Crystal  Space group  Functional  Calculated electronic band gap [eV]
Cu3AgO4  P2  HSE06  0.0